We ran r2SCAN+rVV10 on a full inhibitor layer of 3-hexyne (bound by hexyne + H* → C6H11*) on a-HfO2 with an OH site density of 6.7 sites/nm² (1.19 nm² cell, 2.5 molecules per nm²) (remark: this method missed its lab check on layers' densities and losses; one patch of a glass that a learned potential made; this layer may not form) and found that its layer-averaged reaction energy per molecule is -1.81 eV and its reaction energy for returning the most weakly bound molecule to the layer is -1.71 eV.
We ran HSE06-D3(BJ)//r2SCAN+rVV10 on a full inhibitor layer of pentanenitrile (bound by BuCN + H* → C5H10N*) on a-Al2O3 with an OH site density of 7.2 sites/nm² (1.11 nm² cell, 4.5 molecules per nm²) (remark: r2SCAN+rVV10 missed its lab check on layers' densities and losses; one patch of a glass that a learned potential made; sensitive to the site; the slab has a lower form; this layer may not form) and found that its layer-averaged reaction energy per molecule is -1.21 eV and its reaction energy for returning the most weakly bound molecule to the layer is -0.80 eV.
We ran RPBE//r2SCAN+rVV10 on a full inhibitor layer of butylsilane (bound by SiH3(nBu) → SiC4H11* + ½ H2) on pristine Cu(111) (1.48 nm² cell, 6.1 molecules per nm²) (remark: r2SCAN+rVV10 missed its lab check on layers' densities and losses; a denser layer of further products may form) and found that its layer-averaged reaction energy per molecule is 0.64 eV and its reaction energy for returning the most weakly bound molecule to the layer is 1.44 eV.
We ran rev-vdW-DF2//r2SCAN+rVV10 on a full inhibitor layer of butanal (bound by butanal + H* → C4H9O*) on H/Si(100)-(2×1) at one H per dimer atom (1.18 nm² cell, 6.8 molecules per nm²) (remark: r2SCAN+rVV10 missed its lab check on layers' densities and losses; this layer may not form) and found that its layer-averaged reaction energy per molecule is -1.71 eV and its reaction energy for returning the most weakly bound molecule to the layer is -1.55 eV.
We ran r2SCAN+rVV10 on a full inhibitor layer of isopropanol (bound by iPrOH → C3H7O* + ½ H2) on pristine Ru(0001) (1.57 nm² cell, 3.8 molecules per nm²) (remark: this method missed its lab check on layers' densities and losses) and found that its layer-averaged reaction energy per molecule is -1.13 eV and its reaction energy for returning the most weakly bound molecule to the layer is -0.89 eV.
We ran optB88-vdW//r2SCAN+rVV10 on a full inhibitor layer of bis(dimethylamino)dimethylsilane (bound by SiMe2(NMe2)2 + H* → SiC4H12N* + C2H7N) on Cu2O(100) with 5.6 bridging OH/nm² (model of native copper oxide) (1.43 nm² cell, 1.4 molecules per nm²) (remark: r2SCAN+rVV10 missed its lab check on layers' densities and losses) and found that its layer-averaged reaction energy per molecule is -1.30 eV and its reaction energy for returning the most weakly bound molecule to the layer is -1.38 eV.
We ran r2SCAN+rVV10 on a full inhibitor layer of ethanol (bound by EtOH → C2H5O* + H*, opening a bond of the surface) on amorphous Si3N4 with 4.3 NH2 and 4.3 NH per nm² (1.16 nm² cell, 1.7 molecules per nm²) (remark: this method missed its lab check on layers' densities and losses; one more molecule would fit; one patch of a glass that a learned potential made; sensitive to the site; the slab has a lower form; this layer may not form) and found that its layer-averaged reaction energy per molecule is -1.71 eV and its reaction energy for returning the most weakly bound molecule to the layer is -1.62 eV.
When a full inhibitor layer of pyridine (bound by pyridine → C5H4N* + H*) on native oxide of molybdenum, modeled as amorphous MoO3 with 4.1 OH per nm² (1.46 nm² cell, 2.0 molecules per nm²) is calculated with HSE06-D3(BJ)//r2SCAN+rVV10 (remark: r2SCAN+rVV10 missed its lab check on layers' densities and losses; its electronic state is in doubt; not fully relaxed; one more molecule would fit; one patch of a glass that a learned potential made; sensitive to the site; some protons have moved; this layer may not form), the layer-averaged reaction energy per molecule is -1.77 eV and the reaction energy for returning the most weakly bound molecule to the layer is -1.81 eV.
When a full inhibitor layer of aniline (bound by aniline → C6H6N* + H*) on NiSi(010) (bare, space group Pnma, shortest axis b) (1.13 nm² cell, 2.7 molecules per nm²) is calculated with optB88-vdW//r2SCAN+rVV10 (remark: r2SCAN+rVV10 missed its lab check on layers' densities and losses; the slab has a lower form), the layer-averaged reaction energy per molecule is -1.55 eV and the reaction energy for returning the most weakly bound molecule to the layer is -1.21 eV.
When a full inhibitor layer of trimethylamine (bound by NMe3 → C3H8N* + ½ H2) on pristine Mo(110) (1.54 nm² cell, 3.3 molecules per nm²) is calculated with rev-vdW-DF2//r2SCAN+rVV10 (remark: r2SCAN+rVV10 missed its lab check on layers' densities and losses; its electronic state is in doubt), the layer-averaged reaction energy per molecule is -0.93 eV and the reaction energy for returning the most weakly bound molecule to the layer is -0.56 eV.
We ran HSE06-D3(BJ)//r2SCAN+rVV10 on a full inhibitor layer of pyridine (bound by pyridine + H* → C5H6N*) on amorphous WO3 with an OH density of 4.1 nm⁻², as a model of native W oxide (1.46 nm² cell, 1.4 molecules per nm²) (remark: r2SCAN+rVV10 missed its lab check on layers' densities and losses; one more molecule would fit; one patch of a glass that a learned potential made; this layer may not form) and found that its layer-averaged reaction energy per molecule is -1.20 eV and its reaction energy for returning the most weakly bound molecule to the layer is -0.88 eV.
When a full inhibitor layer of tris(dimethylamino)(methyl)silane (bound by SiMe(NMe2)3 → SiC5H15N2* + C2H6N*) on pristine W(110) (1.48 nm² cell, 1.3 molecules per nm²) is calculated with RPBE//r2SCAN+rVV10 (remark: r2SCAN+rVV10 missed its lab check on layers' densities and losses), the layer-averaged reaction energy per molecule is 0.11 eV and the reaction energy for returning the most weakly bound molecule to the layer is 1.16 eV.
When a full inhibitor layer of aniline (bound by aniline → C6H6N* + H*, opening a bond of the surface) on methylated amorphous SiO2 with 2.8 × 10¹⁴ Si-CH3/cm² and 1.4 × 10¹⁴ OH/cm² (SiOCH model) (1.45 nm² cell, 4.1 molecules per nm²) is calculated with optB88-vdW//r2SCAN+rVV10 (remark: r2SCAN+rVV10 missed its lab check on layers' densities and losses; one patch of a glass that a learned potential made; sensitive to the site; the slab may have a lower form; this layer may not form), the layer-averaged reaction energy per molecule is -0.61 eV.
We ran rev-vdW-DF2//r2SCAN+rVV10 on a full inhibitor layer of trimethoxy(phenyl)silane (bound by SiPh(OMe)3 → SiC8H11O2* + CH3O*) on bare TiN(100) (1.78 nm² cell, 1.1 molecules per nm²) (remark: r2SCAN+rVV10 missed its lab check on layers' densities and losses; the full layer's count is a toss-up) and found that its layer-averaged reaction energy per molecule is -1.77 eV and its reaction energy for returning the most weakly bound molecule to the layer is -1.90 eV.
We ran rev-vdW-DF2//r2SCAN+rVV10 on a full inhibitor layer of butylphosphonic acid (bound by BuPO3H2 → PC4H10O3* + ½ H2) on pristine Co(0001) (1.47 nm² cell, 5.4 molecules per nm²) (remark: r2SCAN+rVV10 missed its lab check on layers' densities and losses) and found that its layer-averaged reaction energy per molecule is -1.70 eV and its reaction energy for returning the most weakly bound molecule to the layer is -1.48 eV.
We ran rev-vdW-DF2//r2SCAN+rVV10 on a full inhibitor layer of butanethiol (bound by BuSH + OH* → C4H9S* + H2O) on disordered RuO2 layer on Ru(0001), with 3.8 OH per nm² (a model of ruthenium's native oxide) (1.57 nm² cell, 3.8 molecules per nm²) (remark: r2SCAN+rVV10 missed its lab check on layers' densities and losses; its electronic state is in doubt; one patch of a glass that a learned potential made; sensitive to the site) and found that its layer-averaged reaction energy per molecule is -1.22 eV and its reaction energy for returning the most weakly bound molecule to the layer is -0.89 eV.
When a full inhibitor layer of bis(dimethylamino)dimethylsilane (bound by SiMe2(NMe2)2 → SiC4H12N* + C2H6N*) on clean C54-TiSi2(001) (1.57 nm² cell, 1.3 molecules per nm²) is calculated with RPBE//r2SCAN+rVV10 (remark: r2SCAN+rVV10 missed its lab check on layers' densities and losses; the slab has a lower form), the layer-averaged reaction energy per molecule is -0.10 eV and the reaction energy for returning the most weakly bound molecule to the layer is 0.19 eV.
When a full inhibitor layer of trimethoxy(propyl)silane (bound by Si(nPr)(OMe)3 → SiC6H15O3* + ½ H2) on pristine Pt(111) (1.67 nm² cell, 1.8 molecules per nm²) is calculated with rev-vdW-DF2//r2SCAN+rVV10 (remark: r2SCAN+rVV10 missed its lab check on layers' densities and losses), the layer-averaged reaction energy per molecule is -0.71 eV and the reaction energy for returning the most weakly bound molecule to the layer is -0.63 eV.
When a full inhibitor layer of butanethiol (bound by BuSH → C4H9S* + H*) on adsorbate-free (111) surface of CoSi2 whose outermost trilayer is Si-Co-Si (1.10 nm² cell, 3.6 molecules per nm²) is calculated with optB88-vdW//r2SCAN+rVV10 (remark: r2SCAN+rVV10 missed its lab check on layers' densities and losses), the layer-averaged reaction energy per molecule is -1.88 eV and the reaction energy for returning the most weakly bound molecule to the layer is -1.56 eV.